Calculated properties

According to transition-state theory on PBEsol with r²SCAN+rVV10's prefactor, a single In adatom on bare AlN(10-10) (remark: the same calculation in r2SCAN+rVV10 missed its lab check on barriers; only a scale, as the barrier is under 3 kT) has a hopping rate per path in the easiest direction at 100 °C of 1.3e+11 s⁻¹, a hopping rate per path in the easiest direction at 250 °C of 2.7e+11 s⁻¹ and a hopping rate per path in the easiest direction at 400 °C of 4e+11 s⁻¹. At the ωB97M-V//ωB97X-D3(BJ) level, the protonolysis reaction BCl3(g) + CH3C(O)OH(g) → BCl2OC(CH3)(O)(g) + HCl(g) shows a transmission coefficient κ (Eckart tunneling, highest TS, 100 °C) of 1, a transmission coefficient κ (Eckart tunneling, highest TS, 200 °C) of 1, a transmission coefficient κ (Eckart tunneling, highest TS, 300 °C) of 1 and a transmission coefficient κ (Eckart tunneling, highest TS, 400 °C) of 1. At the PBEsol on r²SCAN geometries level, Mo_i diffusion in Ni2Si [Pnma, orthorhombic] (c > a > b) (remark: not checked against measurements; the whole cell distorts, so it may depend on the cell's size) shows a diffusion barrier along [010] of 1.92 eV, a 3D migration barrier of 2.21 eV and a dissolution energy of Mo at the rate-limiting saddle point (reference: bulk molybdenum) of 5.96 eV. According to rev-vdW-DF2, the band of the Si-C stretch of C bonded to two C and Si (mixed with the C-C stretch of CH bonded to two C; bend of CH bonded to two C; one mode per cell) at the reacting site after the step O-H* + SiPh(OMe)3 → O-SiPh(OMe)2* + MeOH on amorphous SiO2 with 4.1 OH per nm² (1.5 nm² cell) (remark: one small patch, and a learned potential made the glass; the product may have lower forms) has a d_avg of the bonds involved in the stretching mode of 1.842 Å. At the HISS + one-dimensional multiphonon theory with HSE06 coupling level, N on the C site complexed with a Si vacancy in 4H-SiC [P6_3mc, hexagonal] (at the h site of C and the k site of Si, spin moment 2 μB in charge state -1 and 1 μB in charge state -2) (remark: from an extrapolated curve; such values missed their lab check badly, and real capture can be far faster) shows a direct non-radiative multiphonon capture cross-section for electrons at 300 K, defect initially in charge state -1 of 2.1e-20 cm². According to r2SCAN meta-GGA, the recoil ejection of Ga from the surface of pristine GaAs(110) (Ga bonded to 3 As atoms of the slab and 0.66 Å lower than the highest atom, initial velocity along the outward normal, 1.35 nm² supercell, T = 0 K) has a ⟨d(Ga-As)⟩ to the surface before the kick of 2.42 Å, a q_Bader of the kicked Ga (before the kick) of 0.64 e and an avg. Bader charge (bonded As neighbors, pre-kick) of -0.64 e. At the PBEsol on r²SCAN geometries level, W interstitial in a-GeSe (charge state 0, ground-state site in each structural model, averaged over models) (remark: not checked against measurements; a learned potential made the glass) shows a heat of solution relative to bulk W of 0.86 eV and a solution energy relative to an isolated W atom of -8.29 eV. According to r²SCAN with a full core hole, an O atom (neighbours Ga at 1.82 Å (which has 5 O), Ga at 1.91 Å (6 O), In at 2.15 Å (6 O)) in amorphous In-Ga oxide (In:Ga = 2:1) (defect-free, quenched sample 3, 1 eV broadening, energy scale calibrated to ZnO's measured peak) (remark: such values missed their lab check; a learned potential made the glass) has an E_onset (O K-edge, σ = 0.25 Mb) of 532.17 eV, an E_centroid (O K-edge XAS, 528–548 eV) of 539.09 eV, a X-ray absorption peak energy Ep (O K edge, 1st of 2 peaks) of 534.9 eV and an energy of the 2nd of 2 peaks in the O K-edge XANES of 539.6 eV. According to DFT (PBEsol), magnesium at the coincidence-lattice interface of iridium (111) with the (0001) face of β-phase Si3N4 (1 solute per 1.60 nm², 25:3 surface unit cell match, twist angle 30°, Si3N4 strain 3.2% and 3.2%) (remark: not checked against measurements; an idealized interface, with no sites tried inside the Si3N4) has a min E_seg vs. substitutional solute in bulk Ir (E_seg < 0: segregation favored) of -1.66 eV. According to rev-vdW-DF2, an antiparallel bilayer of CdI2-type ZnBr2 on GaSe sliding from AbbA BaC to AbbA CbA stacking (stacking listed bottom to top, anions in uppercase, layers strained to a common in-plane lattice constant) (remark: not checked against measurements; sensitive to the choice of valence shells) has an interlayer binding energy (in AbbA CbA stacking) of 14.39 meV/Å², an interlayer sliding barrier from the AbbA CbA stacking of 13.18 meV per unit cell, a sliding barrier per area (out of AbbA CbA stacking) of 1.072 meV/Å², a barrier for layer sliding away from the AbbA BaC registry of 11.40 meV per unit cell and a peak interlayer shear stress (out of AbbA CbA stacking) of 243 MPa. According to HSE06 at r²SCAN's lattice, a Sn substitutional complexed with Li in an interstitial position in diamond cubic Si (charge +1, C2v symmetry, atom: the defect's Li, with 9 Si and 1 Sn as neighbours) has a highest single-atom vibrational wavenumber in a 64-site cell with one k-point and all other atoms frozen of 403 cm⁻¹. At the r2SCAN meta-GGA level, an O atom (bonded to 2 In and 1 Ga; 2.92 Å from the defect) at an O vacancy (charge 0; the missing O was bonded to 1 In and 2 Ga; nearest metals In at 1.6 Å, Ga at 1.8 Å, Ga at 2.1 Å, In at 2.9 Å and In at 3.6 Å) in amorphous phase of In-Ga-Zn-O with 2:3:1 cation stoichiometry (remark: such values missed their lab check; a learned potential made the glass) shows a ¹⁷O QCC (C_Q) of -4.65 MHz and an electric field gradient asymmetry parameter of 0.47. According to HSE06 on r²SCAN geometries, an O atom (bonded to 1 In and 2 Zn; 2.72 Å from the defect) at interstitial H (charge -1; as H on metal; nearest metals Zn at 1.6 Å, Zn at 1.7 Å, In at 3.3 Å, Zn at 3.5 Å and In at 3.6 Å) in amorphous In-Zn oxide (In:Zn = 1:1) (remark: such values missed their lab check; a learned potential made the glass; usually not the lowest form at this charge; the sign means little, as η is near 1) has a ¹⁷O QCC (C_Q) of 5.26 MHz. According to rev-vdW-DF2, loss of one H atom from adsorbed CH3NCH2 to the surface, forming CH3NCH* and H*, on Al-terminated NiAl(100) (remark: not checked against measurements) has a ΔE of reaction with adsorbates at infinite separation of -0.29 eV. At the HSE06 on r²SCAN geometries level, an O atom (bonded to 3 In and 1 Ga at 1.85 to 2.43 Å) in amorphous In-Ga-Zn oxide (In:Ga:Zn = 3:2:1) (defect-free, quenched sample 6) (remark: such values missed their lab check; a learned potential made the glass) shows a ¹⁷O QCC (C_Q) of -2.89 MHz. At the LAK on r²SCAN geometries level, a Ga atom (bonded to 4 O; 3.75 Å from the defect) at an O vacancy with one H 2.2 Å away (charge -1; as H on metal; the missing O was bonded to 1 Ga and 3 Zn; the metals nearest to the vacant site are Ga at 1.5 Å, Zn at 1.7 Å, Zn at 1.8 Å, Zn at 2.0 Å and Ga at 3.3 Å) in non-crystalline Ga-Zn oxide of metal composition Ga:Zn = 1:1 (remark: such values missed their lab check; a learned potential made the glass; metals trap two of the electrons; the sign means little, as η is near 1) shows a ⁷¹Ga quadrupole coupling C_Q (eQV_zz/h) of 21.0 MHz. At the RPBE ΔSCF on r²SCAN+rVV10 geometries level, a surface W atom (bonded to H and 10 W; level with the adsorbate-free surface's top heavy atom; one of 2 alike) beside the adsorbed product of the step B2H6 → H* + B2H5* (B2H6 dissociates at its B-H bond) on bare W(110) surface (surface coverage 0.88 nm⁻²) (remark: its lab check passed, but had no case like this; the product may have lower forms) shows a BE(W 4f7/2) relative to the Fermi edge with single-line experimental calibration of 31.20 eV and a ΔBE(W 4f7/2) vs. the substrate peak of -0.20 eV. According to LAK on r²SCAN geometries, an O atom (bonded to 4 In; 2.74 Å from the defect) at an O vacancy (charge 0; the missing O was bonded to 4 In; nearest metals In at 1.4 Å, In at 2.1 Å, In at 2.2 Å, In at 2.5 Å and In at 3.8 Å) in amorphous phase of In-Ga-Zn-O with 10:1:1 cation stoichiometry (remark: such values missed their lab check; a learned potential made the glass; it may ionize in a larger cell) has a ¹⁷O QCC (C_Q) of 0.68 MHz. At the r2SCAN meta-GGA level, an O atom (bonded to 2 In and 2 Zn; 4.00 Å from the defect) at interstitial H (charge -1; as H on metal; nearest metals Zn at 2.0 Å, In at 2.0 Å, Zn at 2.0 Å, Zn at 2.3 Å and Zn at 3.1 Å) in non-crystalline In-Zn oxide of metal composition In:Zn = 2:1 (remark: not checked against measurements; a learned potential made the glass; it may ionize in a larger cell; usually not the lowest form at this charge; without the cell's charged background, about 0.2 eV higher per unit of positive charge; with the core hole its sign may differ) shows an initial-state ΔBE(O 1s) vs. the O mean in the defect-free film of 0.12 eV and an initial-state O 1s core-level binding energy shift relative to the same atom in the defect-free structure of -0.05 eV. According to RPBE at r²SCAN's lattice, C on the Al site complexed with La on the Al site in α-Al2O3 [R-3c, rhombohedral] (charge +2, C1 symmetry, local vibrational mode: the 3rd highest of 3, mostly of atoms other than the defect's C) (remark: its lab check passed, but had no case like this) has a vibrational frequency in the harmonic approximation of 1041 cm⁻¹. At the r2SCAN meta-GGA level, Ge on the Y site complexed with Si on the Y site in cubic Y2O3 (charge -2, C1 symmetry, local vibrational mode: the highest of 3, mainly a stretch of O-Si) (remark: its lab check passed, but had no case like this) shows a vibrational frequency in the harmonic approximation of 857 cm⁻¹, a harmonic LVM frequency ω with ³⁰Si instead of ²⁸Si as the defect Si atom of 846 cm⁻¹ and a harmonic vibrational frequency with ¹⁸O substituted for ¹⁶O at an O site 1.65 Å from the defect Si atom of 832 cm⁻¹. According to DD-PBE0 on HSE06 geometries, As on the Ge site complexed with a Ge vacancy in tetragonal GeO2 (charge -2, spin 1/2, about C1 symmetry, nucleus: Ge with 6 O at 1.87 to 1.92 Å, 1.92 Å from the atom with the most spin) has a nuclear quadrupole coupling constant CQ of ⁷³Ge of 13.7 MHz and a Voronoi atomic spin population ρ of -0.008 electrons. According to HSE06//r²SCAN+rVV10, the reaction H(surface) + 1/2 F2(g) → F(surface) + 1/2 H2(g) on diamond(111), with one H on each top C atom, after replacing 1.1 H per nm² by F (cell area 0.88 nm²) (remark: r2SCAN+rVV10 missed its lab check on metals) has an average reaction energy from zero to this coverage of -2.06 eV. According to RPBE, Ru-for-Sc substitution at the Al3Sc(111)‖w-AlN(000-1) (N-terminated) coincidence interface (1 solute per 1.16 nm², 4:13 surface unit cell match, twist angle 13.9°, AlN strain 3.2% and 3.2%) (remark: the same calculation in r2SCAN missed its lab check; an idealized interface, with no sites tried inside the AlN; the fracture surfaces are metastable; the conductor would break within itself first; includes a transfer of charge that parted faces wouldn't have) has a free-surface minus interface segregation energy per solute atom (Rice-Wang, negative = embrittling), with the solute on the AlN fracture surface of 1.54 eV. At the r²SCAN+rVV10 level, the reaction Zn-O + CH3OH → Zn-OCH3 + H-O of one molecule with one Zn-O bond in InGaZnO4 in non-crystalline form (at one 1.99 Å bond picked as typical, with the attacked Zn bonded to 5 O, and the leaving O to 3 Zn and 1 Ga at angles of 101°, 105° and 132° to the bond, with the molecule beside it, before it reacts) (remark: a learned potential made the glass; other bonds change too) shows a distance of the departing oxygen atom from the attacked zinc atom of 2.26 Å, a distance between the attacked Zn and the O of the molecule of 2.04 Å, an O–H distance (O from the molecule, H the transferred atom) of 1.07 Å and an internuclear distance r from the migrating H to the leaving-group O of 2.27 Å. According to r²SCAN ΔSCF on r²SCAN+rVV10 geometries, a surface Si atom (bonded to 2 O and N, and to O of the adsorbate; 1.7 Å below the adsorbate-free surface's top heavy atom) beside reacted O3 (split into O2 (on Si) and H2NO (with NH2 from the slab, with no bond to the surface)) on NH2-, OH- and NH-terminated amorphous Si2N2O (1.7, 3.4 and 3.4 per nm², respectively) (surface coverage 0.85 nm⁻²) (remark: its lab check passed, but had no case like this; one small patch, and a learned potential made the glass; the surface is metastable, as it has a lower form; other products may be lower) has an EB(Si 2p3/2) (adsorbate-free surface E_vac = 0, calibrated to one experimental line) of 107.32 eV, a ΔBE(Si 2p3/2) vs. the substrate peak of 0.66 eV, a ΔBE_initial(Si 2p3/2) vs. substrate peak of 0.40 eV and a relaxation contribution to the Si 2p3/2 chemical shift with respect to the substrate peak of 0.26 eV. According to ωB97M-V/SMD//B3LYP-D4, the second intermediate in the aqueous cleavage of the Hf-N bond of Hf(OH)3-NHHf(OH)3 (a cluster model of the oxidised surface of a nitride of Hf) by HF2⁻ (3 further explicit waters, etchant at 1 mol/L, a path on which the metal first binds the new group; at this point: with the bond whole and a new group other than water on the metal) has a Hf(central)–N(leaving) Wiberg index of 0.48, a q_IAO(central Hf) of 1.78 e and an IAO atomic charge on the departing N atom of -1.00 e. At the HSE06 hybrid DFT level, W on the Hf site complexed with an O vacancy in monoclinic HfO2 [P2_1/c, monoclinic] (charge 0, spin 1, on the O site with 4 Hf at a mean 2.20 Å, about C1 symmetry, nucleus: W with 6 O at 2.06 to 2.19 Å, part of the defect and with the most spin) shows a Voronoi atomic spin population ρ of 1.611 electrons, a s-projected spin magnetization within the atom's PAW sphere of 0.091 electrons, a site-projected net spin of p character (PAW sphere) of 0.006 electrons, a Nd↑ − Nd↓ in the atom's PAW sphere of 1.453 electrons and a f component of the site's PAW-sphere spin magnetisation of 0.001 electrons. According to HSE06 hybrid DFT, N on the O site in ZrSiO4 [I4_1/amd, tetragonal] (charge +3, spin 1, about C1 symmetry, nucleus: Zr with 8 O at 2.02 to 2.71 Å, 3.68 Å from the atom with the most spin) (remark: this charge is never the stable one; a lower, rearranged state exists; the isotropic part is numerically unsure by about 3 MHz; the isotropic part lacks core polarization) has a ⁹¹Zr principal hyperfine coupling constant of smallest magnitude of -0.39 MHz, an intermediate-magnitude principal value of the ⁹¹Zr hyperfine tensor of -0.55 MHz and a largest-magnitude principal value of the ⁹¹Zr hyperfine tensor of -2.20 MHz. At the transition-state theory on HSE06-D3(BJ)//r²SCAN+rVV10 level, the reaction NH3(g) → NH2* + H* (dissociative adsorption; NH2 goes to the Ge atom and H to the Sn atom) at the two atoms of one dimer (bare Ge and bare Sn) on otherwise hydrogen-covered germanium (001)-(2×1) surface (surface supercell of 2.56 nm²) (remark: r2SCAN+rVV10 missed its lab check on barriers) shows a log10(rate/s⁻¹) per free site from the gas at 1 Torr, 300 °C of -2.0, a log10(rate/s⁻¹) per free site from the gas at 1 Torr, 400 °C of -1.4, a log10(rate/s⁻¹) per free site from the gas at 1 Torr, 500 °C of -0.8, a common logarithm of the rate constant in s⁻¹ for the adsorbed reactant to cross the barrier at 300 °C of -1.1, a common logarithm of the rate constant in s⁻¹ for the adsorbed reactant to cross the barrier at 400 °C of 0.9 and a common logarithm of the rate constant in s⁻¹ for the adsorbed reactant to cross the barrier at 500 °C of 2.3. According to rev-vdW-DF2, adsorbed CH2NH on Al-terminated Ni2Al3(10-11) (remark: this method missed its lab check) has an E_ads (negative if bound) of -2.63 eV and an energy of formation from CH4(g), NH3(g) and H2(g) of -0.22 eV. At the RPBE on rescaled rev-vdW-DF2 geometries level, penetration of atomic fluorine into the silicon-terminated (021) surface of ZrSi2 (axes c < a < b, the most weakly bound atom of an adsorbed layer of 9.8 F atoms/nm² (6 per cell), with the others left on the surface, from its most stable site up to 2.58 Å deep to that 2.58 to 5.16 Å deep) (remark: not checked against measurements; metastable, as a structure with a displaced host atom lies lower; the saddle leads to a state with another adatom moved) shows a ZPE-uncorrected overall barrier of 0.67 eV.